First-principles data

Ho2GaSi (space group P21/m, monoclinic)
functional: PBEsol
formation energy from the elements: -0.80 eV/atom